Computed values

harmonic transition-state theory on rev-vdW-DF2 gives the reaction RuCp2* → Ru(cyclo[CCHCHCHCH])(Cp)* + H* on Ru(10-15) precovered with 1.8 (Cp) per nm² (surface cell area 1.69 nm²) (remark: this method missed its lab check on clean surfaces' barriers; may be too fast, as any rise to the separated fragments isn't counted) a common logarithm of the reaction probability per surface collision from the gas phase at 300 °C, layer blocking not included of 0.0.